C2N2Te4 (P2_1/c) was studied in rVV10, where its m_e* equals 0.96 m0.
Within rVV10, C6H6O7 (P212121) (at 1 GPa) (remark: doubtful) is found to have a m_e* of 5.43 m0.
La3AsS3 (P2_1/m) (uniaxially strained by +1.6% along [001], zero transverse strain) was studied in DFT (PBEsol) (remark: doubtful: the gap is so narrow that the bands may be inverted), where its m_e* equals 0.28 m0.
Na2InBS4 (I-4) was studied in optPBE-vdW, where its m_e* equals 0.34 m0.
NaBiSTe (R3m) was studied in hybrid DFT (HSE06), where its m_e* equals 0.19 m0.
MgV2O5 (Cmcm) (at 3 GPa) was studied in DFT (r2SCAN), where its m_e* equals 2.61 m0.
Measurements on unstrained Si (phase not stated) find an electron mass of 0.19 m_e (light electrons (smaller of two masses)). hexagonal diamond Si (P6_3/mmc) ([0001]–[1-100] shear strain: +1.5%) was studied in GFN1-xTB (tight binding) (remark: doubtful), where its m_e* equals 0.34 m0.
Within DFT (PBEsol), MgPbP2 (I-42d) (+1.6% strain applied along the [001] axis) is found to have a m_e* of 0.06 m0.